Computed values

## TiTaNbRh (space group #99), (110) surface plane, 9.0 Å thick film
DFT (LDA) results
remark: doubtful: it includes the strain energy of another functional's geometry
specific surface energy: 2.56 J m⁻²

## Pt2PdSn6 (space group #164), (10-10) surface plane, 7.9 Å thick film
DFT (LDA) results
remark: doubtful: it includes the strain energy of another functional's geometry
specific surface energy: 0.96 J m⁻²

## Sr2Zn3As2O2 (space group #139), (100) surface plane, 4.1 Å thick film
DFT (r2SCAN) results
specific surface energy: 0.89 J m⁻²

## Hf2RuSi2 (space group #12), (010) surface plane, 4.0 Å thick film
optB88-vdW results
remark: doubtful: it includes the strain energy of another functional's geometry
specific surface energy: 2.37 J m⁻²

## Ga3AlN2As2 (space group Cm), (010) surface, 8.9 Å film
hybrid DFT (HSE06) results
remark: doubtful: it includes the strain energy of another functional's geometry
specific surface energy: -0.09 J m⁻²

## MgYNi2Ga2 (space group #164), (10-10) surface plane, 3.6 Å thick film
DFT (r2SCAN) results
specific surface energy: 1.74 J m⁻²

## AgSnBi (space group #166), (10-11) surface plane, 11.5 Å thick film
MACE-MPA-0 (machine-learned potential) results
specific surface energy: 0.34 J m⁻²

## Ba5Mg4Ga (space group P4/mmm), (101) surface, 8.1 Å film
PET-OMAD-S (machine-learned potential) results
specific surface energy: 0.34 J m⁻²